{"formula": "LiNa2CuSe2", "sg": "No. 187", "case": "chlorine substitutional on selenium (ClSe) (next to 3 Li), 12.5% Cl", "xc": "r2SCAN+rVV10", "calculated widest gap near the Fermi level [eV]": 0.507, "calculated gap between filled and empty levels [eV]": 0.000}
{"formula": "ordered Ga0.625Al0.375N", "sg": "No. 156", "xc": "B3LYP", "calculated widest gap near the Fermi level [eV]": 4.011, "calculated gap between filled and empty levels [eV]": 4.011}
{"formula": "α-cristobalite SiO2", "case": "neutral silicon vacancy defect (VSi), 24-atom cell", "lab value": "undoped SiO2 (amorphous, fused silica): band gap = 9.0 eV (298 K)", "xc": "B3LYP", "calculated widest gap near the Fermi level [eV]": 3.853, "calculated gap between filled and empty levels [eV]": 2.134, "net spin moment of the cell [μB]": 4, "largest spin moment on one atom [μB]": 0.828}
{"formula": "ordered Cd0.4Zn0.6S", "sg": "No. 8", "case": "neutral zinc vacancy defect (VZn) (site 1 of 3), 30-atom cell", "xc": "PBE", "remark": "doubtful: the moment doesn't fit the electron count, so bands are partly filled on this k-mesh", "calculated widest gap near the Fermi level [eV]": 1.272, "calculated gap between filled and empty levels [eV]": 0.000}
{"formula": "ordered WS0.5SeTe0.5", "sg": "No. 156", "xc": "HSE06", "calculated widest gap near the Fermi level [eV]": 0.506, "calculated gap between filled and empty levels [eV]": 0.506}
{"formula": "wurtzite CdO", "sg": "No. 186", "case": "neutral oxygen vacancy defect (VO), 36-atom cell", "lab value": "undoped CdO (phase not stated): band gap = 0.84 eV (indirect)", "xc": "HSE06", "calculated widest gap near the Fermi level [eV]": 2.195, "calculated gap between filled and empty levels [eV]": 2.195}
{"formula": "CoGa2O4", "sg": "No. 141", "case": "aluminum substitutional on cobalt (AlCo), 1 in 4", "lab value": "undoped CoGa2O4 (spinel, Fd-3m): optical gap = 3.55 eV (single crystal, ellipsometry)", "xc": "HSE03", "remark": "doubtful: the moment doesn't fit the electron count, so bands are partly filled on this k-mesh", "calculated widest gap near the Fermi level [eV]": 1.251, "calculated gap between filled and empty levels [eV]": 0.000, "net spin moment of the cell [μB]": 3.497, "largest spin moment on one atom [μB]": 2.707}
{"formula": "Ga4Al3As7", "sg": "No. 8", "case": "tin substitutional on arsenic (SnAs) (site 3 of 7), 1 in 21", "xc": "r²SCAN", "calculated widest gap near the Fermi level [eV]": 0.598, "calculated gap between filled and empty levels [eV]": 0.000}